Calculations on Si: the Si(001) surface with 1 Ge, 4 O and 1 H added, and 1 Si removed, structure 2ec01b with PBEsol yield an energy from the start of -0.95 eV.